Computed values

## Cu5Ge in R32
r2SCAN+rVV10 results
volume per atom: 11.9 Å3/atom